DFT (r2SCAN) gives Sr4HfTiNb2O12 (space group I4/mmm) (remark: doubtful: it includes the strain energy of another functional's geometry) a mixing enthalpy with respect to P4/mmm Sr2TiNbO6 and P4/mmm Sr2HfNbO6 of -0.297 meV atom⁻¹.